Simulation summary

We ran PET-OMat-S (machine-learned potential) on CoNiPd4 (Amm2) and found that its energy of formation is 0.05 eV/atom.
We ran DFT-HSE06 on InCoCa (Pnma) (0.5 GPa) and found that its theoretical band gap is 0.00 eV.
When MnMgGe (I4mm) is calculated with PBEsol+DMFT, the largest lasting moment of a d shell in the paramagnet is 2.781 μB and the largest instantaneous moment of a d shell is 3.095 μB.
When Hg2Cd2S2TeSe (Cm) (Cm order) is calculated with DFT-HSE06 (remark: doubtful: it includes the strain energy of another functional's geometry), the energy relative to the R3m order is -14.37 meV/atom.
We ran PET-OMat-S (machine-learned potential) on CaRhF6 (R-3) and found that its volume is 16.4 Å³/atom.
We ran vdW-DF2 on SnSe2 (R-3m) and found that its energy of formation is -0.24 eV/atom. As measured, SnSe2 (P-3m1) has a formation enthalpy of -124.7 kJ/mol (298 K).
We ran DFT-r2SCAN on Nb9AsO25 (P4/n) (uniaxial [110] strain of -3%) (remark: doubtful) and found that its mean electron mass is 1.01 m_e.
When MoV2O8 (Cmm2) (uniaxial [100] strain of -0.75%) is calculated with DFT-r2SCAN, the hole mass (harmonic mean over directions) is 1.956 m_e, the energy relative to the unstrained cell is 0.549 meV/atom and the uniaxial stress, positive in tension is -1.739 GPa.